Relaxed structures from a DFT study of these cases:
- an O vacancy with added NH near the interface of monoclinic HfO2(001) on amorphous SiO2
- an O vacancy near the interface of monoclinic HfO2(001) on amorphous SiO2

They can include metastable forms and reference structures, such as a clean host or a free molecule. Learned potentials proposed many of the starting structures, and made any amorphous part.

A periodic cell (HHf50NO177Si39, net moment 2 μB), relaxed in r2SCAN:
268
Lattice="11.4649 0 0 0.1224 11.5557 0 0 0 26.6217" pbc="T T T"
O 10.487 1.85 0.113
O 0.531 4.093 0.061
O 2.879 8.652 0.105
O 7.934 8.849 0.124
O 3.444 11.327 0.1
O 1.167 6.746 0.208
O 6.144 4.169 0.305
O 2.775 2.302 0.522
O 9.647 5.309 0.547
O 0.587 9.324 0.521
O 7.448 0.262 0.634
Hf 5.674 11.414 0.694
O 5.454 7.013 0.783
Hf 3.54 6.788 0.968
Hf 9.994 9.03 0.985
Hf 0.776 2.246 1.23
Hf 7.752 4.506 1.243
Hf 9.121 0.8 1.41
Hf 4.722 3.2 1.39
Hf 0.135 5.598 1.592
Hf 2.407 10.108 1.563
Hf 6.822 8.001 1.69
O 1.19 0.325 1.786
O 8.305 2.702 1.81
O 3.603 4.902 1.758
O 5.849 9.737 1.897
O 10.634 7.37 2.013
O 5.473 1.459 2.369
O 10.133 10.704 2.41
O 7.752 6.176 2.474
O 0.916 3.786 2.553
O 3.294 8.368 2.582
O 10.814 1.763 2.749
O 8.616 8.684 2.731
O 6.295 4.037 2.827
O 1.685 6.291 2.827
O 3.859 10.981 2.789
O 3.55 2.866 3.25
O 8.148 0.576 3.297
O 10.34 5.135 3.25
O 1.252 9.75 3.292
O 5.901 7.599 3.518
Hf 0.216 0.018 3.664
Hf 7.146 2.311 3.692
Hf 2.623 4.631 3.707
Hf 9.499 6.987 3.721
Hf 4.839 9.364 3.76
Hf 3.978 1.065 4.041
Hf 1.78 7.945 4.145
Hf 8.673 10.316 4.105
Hf 10.865 3.367 4.165
Hf 6.325 5.7 4.181
O 1.941 0.798 4.422
O 8.858 3.062 4.508
O 4.325 5.415 4.474
O 6.658 10.055 4.458
O 11.233 7.576 4.574
O 5.871 1.329 5.04
O 1.317 3.646 5.112
O 8.23 5.942 5.13
O 10.557 10.562 5.057
O 3.656 8.261 5.175
O 11.154 1.483 5.343
O 6.602 3.795 5.39
O 2.067 6.089 5.426
O 8.951 8.4 5.381
O 4.376 10.735 5.365
O 3.602 2.041 5.93
O 8.289 11.303 5.939
O 10.506 4.391 5.98
O 1.375 8.973 5.955
O 5.965 6.587 6.072
Hf 1.596 1.744 6.298
Hf 6.289 10.968 6.305
Hf 8.483 4.07 6.356
Hf 3.936 6.368 6.382
Hf 10.854 8.635 6.352
Hf 9.915 0.432 6.718
Hf 5.327 2.76 6.722
Hf 0.778 5.077 6.797
Hf 7.708 7.356 6.801
Hf 3.116 9.668 6.765
O 8.972 2.248 7.127
O 4.345 4.532 7.129
O 6.709 9.124 7.099
O 2.138 11.449 7.062
O 11.325 6.87 7.244
O 6.221 1.057 7.656
O 1.665 3.368 7.722
O 10.897 10.29 7.656
O 8.592 5.663 7.791
O 4.014 7.963 7.781
O 4.794 10.526 7.95
O 0.11 1.304 7.953
O 7.021 3.642 7.994
O 9.359 8.204 8.033
O 2.457 5.952 8.056
O 8.841 0.103 8.523
O 4.317 2.45 8.573
O 2.049 9.322 8.573
O 11.189 4.738 8.653
O 6.678 7.049 8.702
Hf 7.915 1.893 8.91
Hf 1.094 11.128 8.913
Hf 3.324 4.207 8.979
Hf 5.671 8.814 8.958
Hf 10.25 6.533 9.083
Hf 4.732 0.604 9.287
Hf 9.387 9.851 9.345
Hf 0.174 2.898 9.384
Hf 7.116 5.212 9.447
Hf 2.518 7.549 9.452
O 2.732 0.294 9.661
O 7.394 9.565 9.704
O 5.099 4.92 9.834
O 9.637 2.47 9.859
O 0.561 7.171 9.927
O 6.606 0.848 10.246
O 11.254 10.109 10.205
O 2.048 3.144 10.314
O 8.979 5.393 10.428
O 4.406 7.75 10.424
O 0.43 1.033 10.538
O 7.333 3.307 10.541
O 5.135 10.226 10.547
O 2.826 5.587 10.626
O 9.702 7.907 10.727
O 4.331 1.542 11.108
O 9.001 10.958 11.123
O 11.265 3.861 11.273
O 2.125 9.01 11.253
H 1.847 10.523 11.278
Hf 2.325 1.149 11.546
O 6.717 6.106 11.519
Hf 9.221 3.624 11.6
Hf 4.718 5.893 11.626
Hf 7.097 10.458 11.606
Hf 0.089 8.257 11.742
Hf 6.141 2.181 11.821
Hf 10.776 11.528 11.835
Hf 1.573 4.562 12.028
Hf 3.966 9.46 12.017
O 7.568 8.734 12.322
O 5.004 3.871 12.44
Hf 8.427 7.001 12.365
O 1.499 6.916 12.524
O 10.977 9.831 12.739
O 7.253 0.657 12.816
O 9.686 1.625 12.823
O 2.544 2.873 12.832
N 3.442 11.364 12.858
O 7.65 3.052 13.046
O 4.044 7.691 13.034
O 0.801 0.58 13.127
O 9.381 4.925 13.107
O 5.581 10.394 13.114
O 3.284 5.386 13.244
O 10.502 7.066 13.172
Si 4.008 3.109 13.524
O 4.859 1.679 13.618
Si 8.268 1.665 13.64
Si 2.719 6.872 13.582
O 0.517 4.815 13.664
Si 10.611 5.583 13.951
Si 4.885 11.522 14.135
O 8.083 6.936 14.343
O 1.633 9.764 14.254
Si 0.905 11.249 14.48
O 3.861 3.584 15.018
O 2.281 7.347 15.067
O 10.859 11.034 15.075
O 5.981 0.268 15.244
O 8.165 1.587 15.25
O 4.02 10.71 15.274
O 10.421 5.397 15.549
Si 1.552 8.724 15.527
O 8.907 9.171 15.511
O 1.65 0.363 15.688
Si 8.208 7.699 15.741
O 11.441 8.565 15.815
Si 10.334 9.762 15.961
Si 6.78 1.314 16.13
O 5.971 2.72 16.375
O 6.744 7.845 16.387
Si 2.915 10.975 16.392
Si 4.574 3.54 16.455
O 4.756 5.097 16.83
O 2.274 9.509 16.758
O 9.04 6.96 16.953
Si 10.247 5.896 17.076
O 3.484 2.851 17.419
O 10.273 10.253 17.483
O 7.113 0.72 17.604
O 0.145 6.608 17.586
O 4.541 7.663 17.635
O 3.364 0.193 17.679
Si 6.045 8.285 17.759
O 6.231 9.871 17.863
Si 4.174 6.109 17.95
O 2.593 5.958 18.135
O 9.982 4.734 18.221
Si 3.041 1.633 18.362
O 1.463 1.689 18.677
Si 6.976 11.064 18.661
Si 1.188 6.37 18.791
Si 10.036 10.556 19.038
O 6.635 7.668 19.156
O 4.934 5.66 19.305
O 8.43 10.664 19.29
O 10.697 0.357 19.42
O 3.949 1.761 19.68
Si 10.679 4.387 19.678
O 0.628 5.177 19.726
O 1.334 7.713 19.658
Si 0.337 1.46 19.822
O 5.928 11.406 19.846
O 10.967 2.828 19.945
O 10.716 9.369 19.921
Si 6.126 6.432 20.064
O 7.368 5.454 20.335
O 1.782 10.14 20.447
Si 0.703 8.921 20.499
Si 4.795 0.804 20.663
O 9.781 4.859 20.943
O 1.134 1.013 21.188
O 3.647 0.011 21.533
O 5.807 1.725 21.51
O 5.479 6.843 21.506
Si 8.314 5.011 21.567
Si 2.164 11.258 21.572
O 5.211 4.21 21.996
O 0.532 8.491 22.058
O 7.735 3.589 22.155
Si 6.229 3.005 22.373
Si 5.03 5.715 22.579
O 8.287 6.181 22.716
O 1.695 10.631 23.018
O 3.538 5.849 23.12
Si 0.738 9.347 23.413
O 6.047 2.478 23.905
O 5.99 5.83 23.88
Si 7.384 6.6 24.014
O 10.767 9.816 23.97
O 10.117 0.709 24.34
O 7.111 8.166 24.273
O 11.238 2.99 24.423
O 1.7 4.699 24.37
O 8.269 10.418 24.511
O 3.52 1.434 24.595
Si 3.213 5.188 24.572
O 1.34 8.424 24.6
O 10.697 5.504 24.768
Si 9.797 10.773 24.814
Si 4.798 2.435 24.906
O 4.127 3.894 24.944
Si 0.326 4.367 25.073
Si 11.085 1.617 25.213
O 8.132 6.025 25.342
Si 7.265 9.417 25.308
O 1.118 1.069 25.68
O 3.449 6.23 25.726
O 5.933 10.202 25.73
Si 9.68 6.221 25.794
Si 2.752 1.096 25.986
O 10.132 7.733 26.014
Si 1.38 8.23 26.199
O 5.21 1.834 26.377
O 9.967 10.778 26.434

A periodic cell (HHf50NO177Si39, charge +3, net moment 1 μB), relaxed in r2SCAN:
268
Lattice="11.4649 0 0 0.1224 11.5557 0 0 0 26.6217" pbc="T T T"
O 0.536 4.074 0.03
O 10.484 1.833 0.087
O 2.887 8.633 0.073
O 7.939 8.848 0.106
O 3.437 11.31 0.088
O 1.187 6.727 0.202
O 6.112 4.148 0.288
O 2.775 2.284 0.498
O 9.651 5.282 0.543
O 0.593 9.304 0.484
O 7.445 0.254 0.611
Hf 5.675 11.393 0.632
O 5.48 6.997 0.728
Hf 3.567 6.769 0.888
Hf 9.999 9.011 0.944
Hf 0.776 2.231 1.19
Hf 7.734 4.495 1.198
Hf 9.12 0.784 1.37
Hf 4.694 3.176 1.352
Hf 2.396 10.086 1.523
Hf 0.132 5.578 1.552
Hf 6.823 7.998 1.649
O 1.192 0.312 1.789
O 8.288 2.691 1.797
O 3.595 4.902 1.752
O 5.831 9.725 1.88
O 10.642 7.358 2.008
O 5.46 1.454 2.369
O 7.745 6.164 2.447
O 10.125 10.691 2.402
O 0.901 3.771 2.527
O 3.276 8.346 2.563
O 10.811 1.743 2.735
O 8.609 8.668 2.715
O 6.284 4.03 2.807
O 1.645 6.267 2.844
O 3.83 10.956 2.791
O 3.494 2.827 3.21
O 10.32 5.11 3.228
O 8.127 0.552 3.27
O 1.218 9.715 3.253
O 5.874 7.571 3.48
Hf 7.126 2.286 3.638
Hf 0.327 11.542 3.628
Hf 2.611 4.612 3.663
Hf 9.494 6.959 3.671
Hf 4.82 9.338 3.719
Hf 3.962 1.046 4.002
Hf 10.851 3.349 4.117
Hf 6.309 5.686 4.128
Hf 1.768 7.932 4.101
Hf 8.664 10.301 4.061
O 6.647 10.023 4.449
O 1.932 0.72 4.471
O 8.845 3.021 4.504
O 4.311 5.375 4.483
O 11.226 7.541 4.587
O 5.849 1.298 5.039
O 1.296 3.617 5.098
O 8.202 5.914 5.102
O 10.532 10.537 5.065
O 3.632 8.231 5.169
O 11.141 1.459 5.345
O 6.578 3.765 5.374
O 2.053 6.071 5.429
O 8.943 8.374 5.367
O 4.356 10.7 5.361
O 3.584 2.066 5.888
O 10.485 4.393 5.946
O 1.357 9.035 5.917
O 8.267 11.318 5.916
O 5.949 6.594 6.044
Hf 6.275 10.962 6.247
Hf 1.592 1.734 6.265
Hf 8.47 4.051 6.295
Hf 3.929 6.348 6.34
Hf 10.849 8.61 6.305
Hf 9.882 0.422 6.677
Hf 5.311 2.735 6.679
Hf 0.758 5.056 6.742
Hf 7.699 7.336 6.736
Hf 3.107 9.644 6.74
O 6.725 9.126 7.091
O 8.984 2.243 7.151
O 4.363 4.514 7.153
O 2.242 11.501 7.228
O 11.334 6.867 7.259
O 6.215 1.049 7.676
O 1.629 3.361 7.714
O 8.573 5.66 7.75
O 10.895 10.279 7.686
O 3.992 7.962 7.778
O 4.793 10.526 7.939
O 0.079 1.276 7.95
O 7.012 3.619 7.978
O 9.35 8.207 8.03
O 2.443 5.907 8.05
O 8.824 0.065 8.528
O 4.208 2.36 8.539
O 1.95 9.254 8.532
O 11.111 4.699 8.605
O 6.662 7.025 8.672
Hf 0.984 11.055 8.827
Hf 7.917 1.872 8.881
Hf 3.324 4.195 8.937
Hf 5.71 8.802 8.885
Hf 10.196 6.504 9.023
Hf 4.785 0.577 9.253
Hf 0.107 2.903 9.316
Hf 7.098 5.189 9.379
Hf 2.49 7.505 9.408
Hf 9.381 9.814 9.364
O 7.429 9.521 9.743
O 5.093 4.886 9.837
O 9.624 2.393 9.914
O 2.878 11.45 9.93
O 0.521 7.02 9.976
O 6.558 0.845 10.265
O 1.995 3.131 10.287
O 11.277 10.09 10.312
O 8.948 5.348 10.362
O 4.424 7.755 10.4
O 0.455 0.997 10.517
O 7.3 3.293 10.523
O 5.203 10.18 10.48
O 2.837 5.575 10.647
O 9.685 7.888 10.735
O 4.229 1.591 11.064
O 8.969 11.006 11.14
O 2.116 8.722 11.18
O 11.24 3.842 11.254
N 2.883 11.062 11.267
O 6.715 6.145 11.52
Hf 2.214 1.486 11.553
Hf 9.17 3.661 11.566
Hf 4.732 5.87 11.619
Hf 7.046 10.478 11.592
Hf 0.131 8.136 11.675
Hf 10.6 0.068 11.801
Hf 6.084 2.211 11.804
Hf 3.945 9.274 11.806
Hf 1.472 4.661 12.038
Hf 8.38 7.048 12.399
O 7.49 8.807 12.426
O 5.015 3.917 12.461
O 1.497 6.797 12.613
O 10.777 9.763 12.718
O 7.157 0.656 12.887
O 9.648 1.593 12.854
O 2.497 2.986 12.892
O 7.624 3.046 13.015
O 4.048 7.592 13.007
O 5.231 10.636 12.983
O 0.828 0.568 13.088
O 9.318 4.991 13.058
O 10.512 7.093 13.187
O 3.292 5.29 13.358
H 10.27 9.602 13.524
O 4.781 1.75 13.552
Si 3.956 3.318 13.587
Si 2.751 6.809 13.65
Si 8.224 1.677 13.662
O 0.412 4.766 13.665
Si 10.538 5.59 13.973
Si 4.971 0.196 14.183
O 1.613 9.83 14.194
O 8.117 6.956 14.366
Si 0.858 11.297 14.489
O 10.776 11.011 14.943
O 3.722 11.373 14.893
O 3.831 3.488 15.139
O 2.331 7.423 15.077
O 8.151 1.633 15.27
O 6.042 0.252 15.372
Si 1.707 8.852 15.536
O 9.081 9.113 15.476
O 10.349 5.38 15.555
O 1.395 0.392 15.816
Si 8.281 7.698 15.785
O 0.181 8.787 16.045
Si 10.397 9.841 16.055
Si 6.834 1.371 16.25
Si 2.92 11.251 16.293
O 5.984 2.748 16.419
O 6.823 7.92 16.397
Si 4.611 3.618 16.545
O 2.648 9.666 16.576
O 4.813 5.203 16.736
O 9.097 6.971 16.998
Si 10.282 5.873 17.109
O 3.496 0.444 17.508
O 0.224 6.559 17.508
O 10.198 10.479 17.486
O 3.565 3.068 17.628
O 4.621 7.73 17.639
O 7.164 0.778 17.701
Si 6.128 8.332 17.792
Si 4.252 6.172 17.927
O 6.345 9.918 17.869
O 2.672 6.018 18.109
O 10.032 4.737 18.263
Si 3.119 1.747 18.432
O 1.542 1.687 18.717
Si 7.028 11.09 18.748
Si 1.251 6.406 18.752
Si 10.07 10.654 19.094
O 5.048 5.658 19.23
O 6.713 7.692 19.172
O 8.476 10.731 19.394
O 10.755 0.427 19.491
O 1.375 7.788 19.559
O 4.012 1.729 19.748
Si 10.756 4.431 19.727
O 0.689 5.251 19.727
O 10.778 9.411 19.849
Si 0.423 1.503 19.89
O 5.934 11.355 19.895
O 11.088 2.887 19.999
Si 6.203 6.43 20.055
O 7.446 5.46 20.339
Si 0.754 8.959 20.461
O 1.83 10.181 20.452
Si 4.846 0.772 20.742
O 9.851 4.891 20.985
O 1.216 1.043 21.245
O 5.898 1.683 21.544
O 5.502 6.814 21.475
Si 8.371 5.012 21.589
Si 2.211 11.262 21.617
O 3.82 11.552 21.613
O 5.264 4.176 21.959
O 0.553 8.497 22.007
O 7.794 3.584 22.165
Si 6.292 2.993 22.379
Si 5.052 5.678 22.539
O 8.313 6.169 22.748
O 1.708 10.609 23.038
O 3.549 5.792 23.059
Si 0.746 9.318 23.388
O 6.076 2.49 23.918
O 5.986 5.799 23.861
Si 7.376 6.568 24.021
O 10.775 9.776 23.959
O 10.128 0.679 24.311
O 1.686 4.704 24.332
O 7.107 8.135 24.271
O 11.243 2.967 24.392
Si 3.21 5.157 24.515
O 8.275 10.398 24.488
O 3.534 1.401 24.57
O 1.338 8.371 24.566
O 10.674 5.474 24.751
Si 9.805 10.747 24.784
Si 4.803 2.417 24.881
O 4.103 3.862 24.931
Si 0.321 4.348 25.036
Si 11.086 1.597 25.181
Si 7.272 9.397 25.276
O 8.104 5.995 25.371
O 1.117 1.058 25.676
O 3.459 6.209 25.668
O 5.934 10.179 25.701
Si 9.666 6.186 25.78
Si 2.755 1.077 25.955
O 10.128 7.696 26.012
Si 1.388 8.204 26.162
O 5.203 1.808 26.361
O 9.966 10.762 26.414

A periodic cell (HHf50NO177Si39, charge +2), relaxed in r2SCAN:
268
Lattice="11.4649 0 0 0.1224 11.5557 0 0 0 26.6217" pbc="T T T"
O 10.497 1.815 0.108
O 0.549 4.054 0.056
O 2.901 8.613 0.112
O 7.947 8.812 0.117
O 3.452 11.289 0.105
O 1.19 6.71 0.212
O 6.147 4.125 0.301
O 2.797 2.262 0.528
O 9.661 5.274 0.544
O 0.607 9.286 0.527
O 7.463 0.217 0.64
Hf 5.69 11.37 0.662
O 5.474 6.958 0.792
Hf 3.557 6.742 0.949
Hf 10.009 8.992 0.971
Hf 0.791 2.208 1.215
Hf 7.76 4.47 1.225
Hf 9.138 0.763 1.397
Hf 4.725 3.158 1.375
Hf 0.145 5.56 1.576
Hf 2.417 10.069 1.56
Hf 6.834 7.973 1.675
O 1.198 0.284 1.796
O 8.307 2.665 1.809
O 3.6 4.858 1.761
O 5.84 9.697 1.891
O 10.652 7.337 2.021
O 5.48 1.427 2.375
O 10.144 10.669 2.418
O 0.923 3.749 2.549
O 7.766 6.14 2.469
O 3.297 8.326 2.592
O 10.824 1.73 2.745
O 8.624 8.65 2.73
O 6.304 4.008 2.819
O 1.681 6.255 2.836
O 3.856 10.941 2.807
O 8.161 0.541 3.3
O 3.552 2.822 3.263
O 10.348 5.097 3.251
O 1.258 9.707 3.309
O 5.917 7.564 3.522
Hf 7.147 2.269 3.665
Hf 2.621 4.587 3.69
Hf 9.508 6.946 3.701
Hf 4.839 9.317 3.749
Hf 0.339 11.528 3.651
Hf 3.977 1.022 4.033
Hf 10.868 3.325 4.144
Hf 1.78 7.9 4.139
Hf 8.679 10.28 4.092
Hf 6.337 5.663 4.15
O 1.942 0.751 4.439
O 8.859 3.031 4.505
O 4.332 5.383 4.463
O 6.659 10.027 4.453
O 11.235 7.528 4.6
O 5.87 1.28 5.046
O 1.309 3.593 5.116
O 8.231 5.901 5.127
O 10.563 10.509 5.073
O 3.654 8.209 5.182
O 11.147 1.44 5.34
O 6.595 3.748 5.381
O 2.064 6.033 5.422
O 8.946 8.358 5.385
O 4.366 10.673 5.38
O 8.292 11.261 5.946
O 3.602 1.972 5.964
O 10.5 4.363 5.989
O 1.384 8.905 6.003
O 5.977 6.538 6.075
Hf 1.591 1.682 6.289
Hf 8.479 4.042 6.328
Hf 3.955 6.321 6.334
Hf 10.853 8.604 6.346
Hf 6.29 10.944 6.279
Hf 9.919 0.4 6.703
Hf 5.338 2.711 6.698
Hf 0.763 5.039 6.769
Hf 7.718 7.316 6.776
Hf 3.12 9.62 6.769
O 8.97 2.223 7.123
O 4.337 4.474 7.121
O 6.693 9.085 7.095
O 2.097 11.363 7.08
O 11.356 6.857 7.298
O 6.221 1.019 7.666
O 1.649 3.335 7.721
O 10.898 10.254 7.683
O 8.593 5.645 7.795
O 4.014 7.9 7.785
O 0.105 1.264 7.95
O 7.015 3.623 7.985
O 2.455 5.883 8.012
O 9.354 8.177 8.038
O 4.78 10.499 7.952
O 8.841 0.103 8.515
O 4.354 2.416 8.604
O 11.22 4.748 8.704
O 6.661 7.028 8.723
O 2.094 9.258 8.723
Hf 7.907 1.875 8.883
Hf 3.318 4.118 8.93
Hf 5.675 8.793 8.904
Hf 1.089 11.052 8.938
Hf 10.268 6.54 9.103
Hf 4.715 0.56 9.287
Hf 0.134 2.853 9.344
Hf 9.357 9.844 9.309
Hf 7.118 5.189 9.411
Hf 2.485 7.362 9.367
O 2.711 0.334 9.604
O 7.379 9.602 9.665
O 5.071 4.895 9.843
O 9.601 2.504 9.852
O 0.569 7.24 10.046
O 11.171 10.089 10.242
O 6.578 0.85 10.266
O 2.048 3.024 10.297
O 8.965 5.408 10.41
O 0.376 1.027 10.503
O 7.302 3.304 10.543
O 4.284 7.709 10.478
O 5.153 10.169 10.524
O 2.744 5.497 10.58
O 9.651 7.971 10.747
O 8.945 11.036 11.092
O 4.296 1.449 11.178
O 11.263 3.748 11.31
Hf 2.243 1.088 11.46
O 6.704 6.072 11.539
O 1.638 10.432 11.462
Hf 7.082 10.522 11.543
Hf 9.207 3.661 11.603
Hf 4.726 5.811 11.635
Hf 6.109 2.203 11.79
Hf 11.506 8.527 11.763
Hf 10.591 0.052 11.863
Hf 1.609 4.397 11.951
Hf 4.2 9.189 12.011
O 7.304 8.73 12.245
Hf 8.384 7.082 12.313
O 2.097 7.984 12.335
N 2.808 10.695 12.269
O 4.888 3.822 12.497
O 9.599 1.687 12.832
O 10.688 9.937 12.818
O 7.165 0.698 12.891
O 2.499 2.763 12.878
O 9.438 5.059 13.032
O 7.586 3.117 13.05
O 3.09 5.565 13.083
O 10.58 7.259 13.138
O 5.397 10.52 13.093
O 0.663 0.728 13.215
O 4.419 7.575 13.225
H 2.482 10.56 13.238
O 0.621 5.226 13.406
Si 2.843 7.107 13.523
Si 3.949 2.998 13.582
O 4.784 1.571 13.683
Si 8.2 1.741 13.675
Si 10.653 5.768 13.865
Si 5.022 0.028 14.302
O 8.149 7.035 14.29
O 1.401 9.995 14.342
Si 0.691 11.477 14.613
O 3.813 3.595 15.024
O 2.214 7.538 14.951
O 3.809 11.063 15.01
O 10.667 11.198 15.189
O 8.116 1.69 15.288
O 10.555 5.458 15.449
O 6.111 0.163 15.453
Si 1.49 8.879 15.539
O 8.864 9.23 15.561
Si 8.233 7.725 15.737
O 1.486 0.536 15.81
O 11.41 8.723 15.941
Si 10.246 9.872 16.064
Si 6.827 1.365 16.277
Si 2.859 11.171 16.328
O 5.884 2.69 16.394
O 6.773 7.814 16.394
Si 4.529 3.598 16.481
O 2.371 9.648 16.674
O 4.761 5.162 16.766
O 9.101 6.94 16.879
Si 10.336 5.911 17.006
O 3.483 0.343 17.537
O 3.44 2.983 17.488
O 0.214 6.648 17.518
O 4.589 7.725 17.638
O 10.161 10.345 17.579
O 7.166 0.794 17.741
Si 6.11 8.304 17.776
O 6.372 9.888 17.847
Si 4.214 6.167 17.927
O 10.076 4.741 18.138
O 2.635 6.024 18.108
Si 3.079 1.69 18.38
O 1.512 1.599 18.706
Si 1.228 6.439 18.759
Si 7.005 11.074 18.75
O 4.987 5.667 19.249
O 6.678 7.681 19.173
Si 10.024 10.609 19.157
O 10.701 0.402 19.514
O 8.427 10.717 19.454
Si 10.735 4.428 19.632
O 1.364 7.799 19.598
O 4.005 1.766 19.678
O 0.655 5.263 19.702
Si 0.379 1.48 19.869
O 11.068 2.882 19.902
O 5.87 11.339 19.861
O 10.732 9.399 19.97
Si 6.159 6.426 20.056
O 7.389 5.436 20.317
Si 0.738 8.959 20.51
O 1.793 10.2 20.47
Si 4.809 0.799 20.692
O 9.802 4.866 20.879
O 1.157 1.063 21.249
O 5.877 1.697 21.49
Si 8.348 4.995 21.542
O 5.486 6.812 21.489
O 3.653 0.056 21.58
Si 2.173 11.294 21.621
O 5.244 4.173 21.974
O 7.778 3.573 22.14
O 0.599 8.481 22.056
Si 6.275 2.982 22.362
Si 5.053 5.676 22.561
O 8.323 6.157 22.699
O 3.562 5.8 23.108
O 1.702 10.638 23.052
Si 0.768 9.328 23.422
O 6.071 2.446 23.891
O 6.019 5.79 23.858
Si 7.412 6.561 23.994
O 10.785 9.767 23.974
O 10.141 0.667 24.334
O 7.136 8.126 24.261
O 11.248 2.957 24.417
O 1.724 4.653 24.365
O 8.288 10.386 24.51
O 3.539 1.393 24.592
Si 3.237 5.142 24.559
O 1.369 8.398 24.604
O 10.724 5.475 24.766
Si 9.818 10.734 24.808
Si 4.822 2.394 24.892
O 4.149 3.851 24.947
Si 0.347 4.33 25.063
Si 11.099 1.585 25.205
O 8.152 5.984 25.329
Si 7.285 9.375 25.291
O 1.133 1.05 25.695
O 3.471 6.187 25.716
O 5.949 10.156 25.718
Si 9.697 6.181 25.784
Si 2.772 1.06 25.981
O 10.151 7.693 26.021
Si 1.402 8.195 26.197
O 5.23 1.788 26.367
O 9.983 10.742 26.434
